Calculations on Rb4LiPa3S8 [R-3m, No. 166] with r2SCAN+rVV10 yield a mean Bader charge on rubidium atoms of 0.79 e, a mean Bader charge on lithium atoms of 0.92 e, a mean Bader charge on protactinium atoms of 2.15 e and a mean Bader charge on sulfur atoms of -1.32 e.
With r²SCAN, we obtain for Sr2MgWO6 [P21/c] a Vzz(Sr) of -2.55 ×10²¹ V/m², a (Vxx − Vyy)/Vzz at the Sr site of 0.10, a Sr quadrupolar coupling magnitude of 18.8 MHz, a highest nuclear quadrupole resonance frequency of strontium of 3.13 MHz, a Vzz(Mg) of 0.092 ×10²¹ V/m² and a (Vxx − Vyy)/Vzz at the Mg site of 0.63.
With r²SCAN, we obtain for Ba6Rh2Au [C2/m, No. 12] a density of states at the Fermi energy including spin-orbit interaction of 0.74 per eV per atom.
With r²SCAN, we obtain for ErPd2Ge [Pnma, No. 62] an average Bader volume of Er of 15.5 Å3, an average Bader volume of Pd of 19.9 Å3 and an average Bader volume of Ge of 16.1 Å3.